Q: What does rev-vdW-DF2 give for MgZnLa4N4 (Cmmm, orthorhombic) (remark: doubtful: it includes the strain energy of another functional's geometry)?
A: The energy of mixing from MgLa2N2 and ZnLa2N2 in the I4/mmm structure is 7.711 meV/atom.